CdMg4ZnO6 in Cm, No. 8; DFT-LDA (remark: doubtful: it includes the strain energy of another functional's geometry); energy of mixing from CdZn5O6 and CdMg5O6 in the Cm structure -2.167 meV/atom